First-principles data

In-Ga-O in the amorphous phase (In:Ga at. ratio 1:2), Ga atom (neighbours O at 1.85, 1.85 and 1.89 Å; H at 1.55 Å; nearest metal Ga at 3.00 Å; 1.55 Å from the defect) at interstitial H (charge -1; as H on metal; nearest metals Ga at 1.5 Å, In at 2.7 Å, Ga at 2.8 Å, Ga at 3.5 Å and Ga at 3.6 Å) | HSE06 ΔSCF on r2SCAN geometries (remark: not checked against measurements; a learned potential made the glass; usually not the lowest form at this charge; includes a lasting rearrangement of the glass; without the cell's charged background, about 0.2 eV higher per unit of positive charge) | ΔE_B(Ga 2p) with respect to the pristine-film Ga average: -0.48 eV
Ga-Zn-O in the amorphous phase (Ga:Zn at. ratio 2:1), Ga atom (with a share of the trapped electrons; neighbours O at 1.91, 1.94, 1.96 and 2.05 Å; nearest metal Zn at 2.59 Å; 1.55 Å from the defect) at an O vacancy (charge 0; the missing O was bonded to 2 Ga and 1 Zn; nearest metals Zn at 1.5 Å, Ga at 1.6 Å, Ga at 1.8 Å, Ga at 3.1 Å and Ga at 3.3 Å) | LAK ΔSCF on r2SCAN geometries (remark: not checked against measurements; a learned potential made the glass) | ΔE_B(Ga 2p) with respect to the pristine-film Ga average: -0.42 eV